Computed values

r²SCAN run on Ca2Ag6In (P-3m1) finished: density of states at the Fermi level = 0.40 per eV per atom
r²SCAN run on YPtCu (P-6m2) finished: ε″ (interband, 0.5 eV) = 41, ε″ (interband, 0.75 eV) = 34, ε″ (interband, 1 eV) = 35, ε″ (interband, 1.25 eV) = 20, ε″ (interband, 1.5 eV) = 15, ε″ (interband, 2 eV) = 19